DFT results

SevenNet-l3i5 (machine-learned potential) predicts that Pb2CGe (P-4m2) has a formation energy of 0.96 eV/atom. DFT (PBEsol) gives a two-dimensional crystal of NbS2 (niobium sulfide) (uniaxial strain of +3% in the sheet plane, transverse to the shortest primitive vector) a work function φ of 6.11 eV.